First-principles data

Calculations on InTl$_3$P$_2$Sb$_2$ [C2, no. 5] with HSE yield a formation energy of 0.0 eV/atom.
With GGA-PBEsol, we obtain for monoclinic MnNa2SSnTe3 [Cm] a formation energy of -0.4 eV/atom.
With r²SCAN, we obtain for Rb$_4$CsI$_4$Cl [Immm, no. 71] a formation energy of -1.9 eV/atom.
Calculations on the titanium niobium vanadium nitride Ti$_2$NbV$_3$N$_6$ [R3, no. 146] with GGA-PBEsol yield a formation energy of -1.3 eV/atom.